Simulation summary

r2SCAN predicts that TaWVP<sub>3</sub> [Cm, No. 8] has a formation energy of -0.76 eV/atom.